Computed values

| formula | symmetry | theory | minimum optical phonon frequency ω_min at the Γ point (imaginary modes negative) [1/cm] |
|---|---|---|---|
| AuZnGe | F-43m | DFT (PBEsol) | 137.2 |
| tetragonal Mg2Zr2Zn | No. 139 | PET-OMat-S (machine-learned potential) | 92.30 |
| tetragonal Mg2IrSi2 | No. 127 | MACE-MPA-0 (machine-learned potential) | -56.57 |
| orthorhombic Ni3Cu2Ga | No. 65 | DFT (PBEsol) | 135.5 |
| orthorhombic TiNb5 | No. 65 | DFT (PBEsol) | 109.0 |
| rhombohedral Mg4Pt2PdAg | No. 166 | EAM (force field) | 65.45 |
| tetragonal V4CrMn | No. 123 | DFT (PBEsol) | 90.83 |
| rhombohedral MgRh4Zn3 | No. 166 | PET-MAD-S 1.6 (machine-learned potential) | 98.46 |